Calculated properties

ordered Sn0.125Si0.875 [P3m1] was studied in GGA-PBEsol, where its density equals 3.037 g/cm³, its mean distance to the nearest neighbour equals 2.382 Å, its lattice constant a equals 3.913 Å, its lattice constant c equals 13.00 Å and its mean distance from the Sn site to its 4 nearest neighbours equals 2.524 Å.
CdLi2GeO4 [C2/m] was studied in SevenNet-l3i5 (machine-learned potential), where its lowest optical phonon at the zone centre (negative if imaginary) equals 97.76 cm⁻¹.
Within GGA-PBEsol, Sn6Cu3AuCo2 [P312] (+3.6% uniaxial strain along [11-20], other dimensions held) is found to have a mean distance to the nearest neighbour of 2.577 Å, a shortest distance from Co to its first shell of neighbours of 2.564 Å and a longest distance from Co to its first shell of neighbours of 2.667 Å.
B6P [R-3m] was studied in HSE06@PBE, where its calculated smallest direct gap equals 3.475 eV.
Within GGA-PBE, Bi2Sr2O5 [P2_1/c] is found to have a mean electron effective mass of 1.05 electron masses.
Within optB86b-vdW, ordered In0.25Ga0.25Al0.5N [P-42m] (remark: without LO-TO splitting) is found to have a highest zone-center phonon frequency of 663 cm⁻¹.
Within SevenNet-0 (machine-learned potential), Ba2TiSnO6 [P4/mmm] (-0.75% uniaxial strain along [100]) is found to have an energy relative to the unstrained cell of 0.525 meV/atom and a uniaxial stress, positive in tension of -1.638 GPa.
InGaAs2 [Cm] (+2.4% uniaxial strain along [010]) was studied in PBE0, where its calculated smallest direct gap equals 1.292 eV. In experiments on Ga0.5In0.5As (alloy, F-43m), the band gap is 0.72 eV (polycrystal, 300 K, direct, n = 5e16 to 2.5e18 cm-3, photoconductivity).